DFT results

At the HSE06 level, substitutional nitrogen on the oxygen site neighboring interstitial hydrogen in quartz (silicon dioxide) (P3₂21) (net magnetization 1 μB (q = -1), 0 μB (q = -2), metastable geometry for q = -2) (remark: one charge is never the lowest (negative U); the pair isn't bound at some charges; from an extrapolated curve; such values missed their lab check) shows a relaxation energy in charge state -2, from the equilibrium geometry of charge state -1 of 3.76 eV. At the r²SCAN level, C on O's site with added H near the interface of amorphous SiO2 on amorphous InGaZnO4 (model 2) (1.7 Å into the amorphous SiO2 from interface 1) (remark: one site in one model; the passivant doesn't stay bonded at the defect; this method missed its lab check) shows a relaxed O-H bond length, charge +5 of 0.973 Å, a harmonic ν(O-H) at charge state +5 of 3625 cm-1, an anharmonic O-H stretch LVM frequency, charge state +5 of 3427 cm-1, an O-D stretch frequency in the harmonic approximation, charge state +5 of 2639 cm-1 and an anharmonically corrected O-D stretch wavenumber for charge state +5 of 2534 cm-1. At the DD-r2SCAN level, substitutional zinc on the silicon site in 4H-silicon carbide (P6₃mc) (hexagonal Si site, net spin 2 μB at charge 0 and 1 μB at charge -1, metastable configuration at charges 0 and -1) (remark: the spin is unsure; such values missed their lab check) shows a vertical emission energy for radiative electron capture at charge state 0 of 2.31 eV, a vertical electron photoionization energy of the defect in charge state -1 of 2.95 eV, a vertical emission energy for radiative hole capture at charge state -1 of 0.55 eV and a vertical valence-band-to-defect transition energy, initial charge 0 of 1.19 eV. According to ωB97M-V//r2SCAN+rVV10, HNMe2 adsorbed on Ge(100)-(2×1), with one SH and one H on each dimer, and every SH on the same side of the row (coverage 0.78 per nm², reacted: C2H8N (with H from the surface, unbound)) (remark: not checked against measurements; other products may be lower) has an adsorption energy with surface reaction, referenced to the gas-phase molecule (exothermic negative) of -0.68 eV. According to ωB97M-V//ωB97X-D3(BJ), the gas-phase dissociative electron attachment e⁻ + YCp2(SH) → YCp(SH) + Cp⁻ (remark: not checked against measurements) has a thermochemical reaction threshold ΔE(0 K) of 2.95 eV. At the LC-ωPBE-D3(BJ)/SMD//B3LYP-D4 level, Si-N cleavage by F⁻(aq) + NH₄⁺(aq) in Si(NH₂)(OH)₂-NHSiH₃ (SiN cluster model) (associative reaction path, 1 M etchant as a preformed complex, 3 added explicit waters) (remark: this method missed its lab check) shows a relative Gibbs energy of the pre-reactive complex (25 °C, separated reactants as zero) of 20.3 kJ mol⁻¹, a Gibbs free energy of the first transition state (Si-F bond formation) relative to the separated reactants at 25 °C of 44.7 kJ mol⁻¹, a Gibbs free energy of the first intermediate (adduct) relative to the separated reactants at 25 °C of 33.9 kJ mol⁻¹, a ΔG‡(TS2, H transfer) measured from the separated reactants at 25 °C of 44.7 kJ mol⁻¹, a second-intermediate free energy referenced to the free reactants (adduct, 25 °C) of 22.9 kJ mol⁻¹ and a Gibbs free energy change from the isolated reactants to the third transition state (coupled Si-N cleavage and H transfer) at 25 °C of 35.4 kJ mol⁻¹. At the PBEsol on HSE06 geometries level, substitutional carbon on the nitrogen site neighboring substitutional carbon on the nitrogen site in hexagonal boron nitride (at the measured lattice, charge -1, spin 1/2, about C2v symmetry, nucleus: B with 2 N at 1.45 to 1.46 Å and 1 C at 1.48 Å, 1.48 Å from the atom with the most spin, mean of 2 alike) shows an a_iso(¹¹B) of -7.98 MHz, a ¹¹B anisotropic hyperfine constant b (A∥ = a + 2b) of -1.80 MHz, a ¹¹B nuclear quadrupole coupling eQV_zz/h of 3.79 MHz and a net spin within the atom's Voronoi cell of 0.038 electrons. At the r2SCAN+rVV10 level, a C atom (bonded to O and Co, and to 2 Ru and Al of the surface; one of 2 alike) of intact adsorbed dicobalt hexacarbonyl tert-butylacetylene on bare RuAl(110) (coverage 1.00 per nm²) (remark: partly dissociated, with a bond stretched by over 18%; at best metastable, as a reacted form is lower) shows a C-O bond distance of 1.23 Å, a C-Co bond distance of 1.91 Å, a shortest C(adsorbate)–Ru(surface) bond length of 2.01 Å, a longest C–Ru(surf) bond length of 2.28 Å, a r(C_ads–Al_surf) of 2.37 Å and a vertical distance above the highest heavy atom of the adsorbate-free surface of 1.6 Å. At the ωB97X-D3(BJ) level, the transition state of the gas-phase protolysis Ti(CH3)2Cp2 + N2H4 → Ti(NH2NH)(CH3)2Cp + CpH (singlet path) shows an imaginary frequency magnitude of 1426 cm-1 and a net Hirshfeld charge on the first reactant moiety of -0.26 e. At the r²SCAN level, an O atom (bonded to 3 In; 3.13 Å from the defect) at an O vacancy with one H 3.1 Å away (charge -1; as H on metal; the missing O was bonded to 3 In; the metals nearest to the vacant site are In at 1.5 Å, In at 2.1 Å, In at 2.4 Å, Zn at 2.4 Å and In at 3.6 Å) in a-InZnO (In:Zn = 2:1) (remark: such values missed their lab check; a learned potential made the glass; it may ionize in a larger cell; metals trap two of the electrons, and in HSE06 such forms are almost never as stable as charge +1; includes a lasting rearrangement of the glass) shows a ¹⁷O NMR quadrupolar coupling parameter C_Q of -4.89 MHz and an asymmetry parameter of the nuclear quadrupole interaction of 0.71. At the optB86b-vdW level, a bilayer of GaSe-type GaInS2 (S-In-Ga-S from the bottom) on PtSe2 in AbC CbbC stacking (sites lettered from the bottom, anions in capitals, strained to a common lattice) (remark: not checked against measurements; sensitive to the choice of valence shells) shows an energy relative to AbC AccA stacking of 85.36 meV per unit cell and an interlayer distance between facing atomic planes of 3.668 Å. According to harmonic transition-state theory on rev-vdW-DF2, the dissociation of adsorbed SiH₄ into adsorbed SiH₃ and H on Si-precovered Mo(321) (5.4 Si atoms per nm²) (slab area 1.11 × 10⁻¹⁴ cm² per cell) (remark: this method missed its lab check on clean surfaces' barriers; an adsorbed state may be short-lived; it may split as it lands) has a log10 k_fwd (s⁻¹) at 200 °C of 12.9, a log10 k_fwd (s⁻¹) at 300 °C of 12.9 and a log10 k_fwd (s⁻¹) at 400 °C of 12.9. According to r²SCAN, an O atom (bonded to 3 Ga; 2.79 Å from the defect) at interstitial H (charge -1; as a hydroxyl; nearest metals Ga at 2.6 Å, Ga at 2.6 Å, Ga at 2.7 Å, Ga at 2.8 Å and Ga at 3.0 Å) in a-InGaO (In:Ga = 1:5) (remark: not checked against measurements; a learned potential made the glass; metals trap two of the electrons, and in HSE06 such forms are almost never as stable as charge +1; includes a lasting rearrangement of the glass; without the cell's charged background, about 0.2 eV higher per unit of positive charge; with the core hole its sign may differ) has a ΔE_B(O 1s, initial state) with respect to the pristine-film O average of 0.44 eV and an O 1s BE shift (initial state only, same atom, defective minus pristine) of -0.31 eV. At the r2SCAN ΔSCF level, the O atom (of those within 4 Å) whose 1s level changes most at an O vacancy holding one H (charge -1; with two electrons trapped on metals) in amorphous InGaZnO4 of low density (5.24 g/cm³) (remark: not checked against measurements; a learned potential made the glass; without the cell's charged background, about 0.2 eV higher per unit of positive charge; some sites may ionize in a larger cell; some sites include a lasting rearrangement of the glass; most sites are probably less stable than at charge +1) shows an O 1s BE shift vs. the defect-free film's O mean (average of 30 sites) of -0.22 eV, an O 1s chemical shift with respect to the average O 1s binding energy in the defect-free film, lowest of 30 sites of -1.00 eV, an E_b(O 1s, highest of 30 sites) − E_b(O 1s, defect-free film mean) of 0.81 eV, an average O 1s BE shift for the 3 sites with 1 Ga and 2 Zn nearest neighbors (vs. the O mean in the defect-free film) of 0.13 eV and an average O 1s BE shift for the 4 sites with 2 In and 1 Ga nearest neighbors (vs. the O mean in the defect-free film) of -0.13 eV. According to LAK on r2SCAN geometries, heavily calcium-doped GaAs (F-43m, 1.4×10²¹ dopant atoms/cm³ on 6.25% of the gallium sites) (periodically doped with neutral impurities, r2SCAN cell parameters from before doping, excluding SOC) (remark: not checked against measurements) has a distance of E_F below the VB edge (undoped host, equal number of holes, jellium countercharge) of 0.340 eV. At the HSE06 level, a Ga atom (bonded to 4 O at 1.82 to 1.91 Å; 3.2 Å from the defect's centre; 4.0 Å into the amorphous InGaZnO4 from the interface) at an O vacancy (charge 0; 2.4 Å into the amorphous InGaZnO4 from the interface) in a stack of a-HfO₂ on a-InGaZnO₄ (remark: one small model of the interface; includes a wider rearrangement of the stack; atoms move off their sites) shows a ground-state intrinsic atomic orbital (IAO) charge on the gallium atom of 1.08 e. According to r2SCAN+rVV10 on r2SCAN geometries, the recoil ejection of O from the surface of initially bare Cu(111), then modified (added O: 6.1 per nm²) (kick along the outward normal to the O atom, which has 3 O-Cu bonds to the surface and is outermost, 0.66 nm² cell at 0 K) (remark: the same calculation in r2SCAN missed its lab check on differences between elements' cohesive energies) has a ΔE for removal of neutral O to infinity (all atoms frozen) of 4.59 eV. According to transition-state theory on r2SCAN+rVV10, the reaction Sn-O + NH3 → Sn-NH2 + H-O of one molecule with one Sn-O bond in amorphous-phase SnO₂ (for one 2.04 Å Sn–O bond selected for low product energy, attacked Sn coordinated by 6 O, leaving O by 2 Sn, Sn–O–Sn angle 141°) (remark: not checked against measurements; a learned potential made the glass; other bonds change too; the search is unsure in glasses with a metal; rough, as the saddle's unstable mode wasn't resolved; no tunnelling or back reaction) has a base-10 logarithm of the unimolecular rate constant in s⁻¹ for reaction of the pre-reactive complex at 400 °C of 12.1, a reaction rate per bond at 400 °C in equilibrium with a gas reservoir at 1 bar (log10 of the value in s⁻¹) of 1.0, a base-10 logarithm of the unimolecular rate constant in s⁻¹ for reaction of the pre-reactive complex at 900 °C of 12.5 and a reaction rate per bond at 900 °C in equilibrium with a gas reservoir at 1 bar (log10 of the value in s⁻¹) of 2.4. According to r²SCAN, Rh migration by the vacancy mechanism in W2C (P-31m) (on W's site, paired with a vacancy of W) has a Bader atomic charge of rhodium in the transition-state configuration of -0.25 e, a Rh magnetic moment at the saddle point of 0 μB, a V_rel (saddle point) of -4.0 Å³, a minimum Rh-C distance at the transition state of 2.13 Å and a minimum Rh-W distance at the transition state of 2.66 Å. At the PBEsol on HSE06 geometries level, Cl on O's site next to Y on Al's site in α-Al2O3 (R-3c) (charge +2, spin 1/2, about C1 symmetry, nucleus: Al with 6 O at 1.84 to 1.98 Å, 1.87 Å from the atom with the most spin) (remark: the isotropic part lacks core polarization) shows an isotropic hyperfine parameter a for ²⁷Al of -12.5 MHz and a ²⁷Al dipolar hyperfine coupling b (A_∥ = a_iso + 2b) of 0.55 MHz. At the rev-vdW-DF2//r2SCAN+rVV10 level, the SiF₄ + clean bixbyite In₂O₃(111) system (coverage 0.56 per nm², reacted: split into SiF3 (on O) and F (on In), 1 Si-F bond opened) (remark: not checked against measurements; other products may be lower) shows an adsorption energy with surface reaction, referenced to the gas-phase molecule (exothermic negative) of -1.57 eV. At the RPBE//r2SCAN+rVV10 level, the etch step (*Ge)(*Si)(*SiH)GeH + HCl(g) → (*Si)(*SiH)GeHCl + *GeH (HCl breaking the Ge-Ge back bond) on dimerized Si₀.₅Ge₀.₅(100)-(2×1) with all dimer atoms singly capped by hydrogen (Ge site, starting neighbours H 1.54 Å, Si 2.40 Å, Si 2.46 Å, Ge 2.44 Å, the 2.44 Å bond breaks, 1.22 nm² surface cell) (remark: not checked against measurements; one random arrangement of the alloy) shows a pre-reaction adsorption energy (negative = favorable) of 0.13 eV and an energy of the product state with respect to the non-interacting reactants of 0.67 eV. According to PBEsol on HSE06 geometries, substitutional aluminum on the hafnium site neighboring interstitial copper in monoclinic hafnia (P2₁/c) (charge +1, spin 1/2, about C1 symmetry, nucleus: Cu with 5 O at 1.90 to 2.30 Å, 1 Al at 2.49 Å and 1 Hf at 2.69 Å, part of the defect and with the most spin) (remark: not checked against measurements) has a ⁶³Cu NQCC (eQV_zz/h) of 27.7 MHz. According to r2SCAN + Landauer transport, W substituting for Cu at the (211) twin boundary in θ-CuAl2 (2.71 solute atoms per nm²) (remark: this method missed its lab check on pure metals' clean boundaries; may include another fault beside the boundary; may not be converged) has an additional specific resistance due to the solute of 0.295 fΩ m², a specific resistance (resistance × area) of 1.21 fΩ m², a mean electron reflectivity of 53.5 % and a Landauer conductance divided by cross-sectional area of 0.4425 ×10¹⁵ S/m².